First-principles data

r2SCAN with spin–orbit coupling run on orthorhombic ZrBiAgS4 (Imma), negative charge carriers (e⁻) (remark: The undoped crystal's own electrons and holes change the coefficient by 10 μV/K or more up to 10¹⁸ per cm³ at 900 K, and the second set's often at heavier doping and lower temperature too. Those values hang on the gap, and on giving electrons and holes the same relaxation time. r2SCAN usually makes a gap too narrow. HSE06 gives these bands a gap of 1.32 eV) finished: Seebeck coefficient at 600 K (doping 1e+18 per cm³) = -552 μV/K, Seebeck coefficient at 600 K (doping 1e+19 per cm³) = -357 μV/K, Seebeck coefficient at 600 K (doping 1e+20 per cm³) = -184 μV/K, Seebeck coefficient at 600 K (doping 1e+21 per cm³) = -48 μV/K
r2SCAN with spin–orbit coupling run on orthorhombic Ca4PNSe (Cmcm), negative charge carriers (e⁻) finished: highest power factor over relaxation time (300 K) = 3.1 ×10¹⁰ W/(m K² s), highest power factor over relaxation time (600 K) = 8.3 ×10¹⁰ W/(m K² s), highest power factor over relaxation time (900 K) = 15 ×10¹⁰ W/(m K² s)
r2SCAN meta-GGA run on orthorhombic NbBa3F10 (Cmcm), for T = 300 K finished: lattice thermal conductivity = 1.3 W/(m K), isotopically pure lattice thermal conductivity = 1.3 W/(m K), lattice thermal conductivity in 100 nm grains = 1.2 W/(m K), lattice thermal diffusivity = 0.57 mm²/s, isochoric heat capacity = 2.33 MJ/(m³ K), heat capacity weighted anharmonic linewidth percent of frequency = 4.0
r2SCAN with spin–orbit coupling run on MgAu2F8 (P21/c), holes (remark: The holes are so heavy that they may hop rather than move in bands, which the calculation assumes) finished: Seebeck coefficient at 900 K (doping 1e+18 per cm³) = 876 μV/K, Seebeck coefficient at 900 K (doping 1e+19 per cm³) = 678 μV/K, Seebeck coefficient at 900 K (doping 1e+20 per cm³) = 479 μV/K, Seebeck coefficient at 900 K (doping 1e+21 per cm³) = 279 μV/K
r2SCAN with spin–orbit coupling run on orthorhombic InCu3BaS4 (Ama2), negative charge carriers (e⁻) finished: Seebeck coefficient at 600 K (doping 1e+18 per cm³) = -415 μV/K, Seebeck coefficient at 600 K (doping 1e+19 per cm³) = -225 μV/K, Seebeck coefficient at 600 K (doping 1e+20 per cm³) = -80 μV/K
r2SCAN+rVV10 run on hexagonal PrBr3 (P63/m) finished: rms displacement along one axis at 0 K (Pr) = 0.037 Å, rms displacement along one axis at 0 K (Br) = 0.046 Å
r2SCAN with spin–orbit coupling run on monoclinic Al10PtBa3O20 (C2/m), negative charge carriers (e⁻) (remark: The electrons are so heavy that they may hop rather than move in bands, which the calculation assumes) finished: highest power factor over relaxation time (300 K) = 0.56 ×10¹⁰ W/(m K² s), highest power factor over relaxation time (600 K) = 0.40 ×10¹⁰ W/(m K² s), highest power factor over relaxation time (900 K) = 0.53 ×10¹⁰ W/(m K² s)
r2SCAN meta-GGA run on orthorhombic Cu2GeS3 (Imm2) finished: compliances at 0 K (S11) = 13.3 1/TPa, compliances at 0 K (S22) = 9.12 1/TPa, compliances at 0 K (S33) = 17.8 1/TPa, compliances at 0 K (S12) = -0.03 1/TPa, compliances at 0 K (S13) = -8.60 1/TPa, compliances at 0 K (S23) = -5.15 1/TPa